Calculated properties

compound; space group; theory; average nearest-neighbor distance at the 15-coordinate La site [Å]
La4AgAlSn2; C2/m; PBEsol; 3.586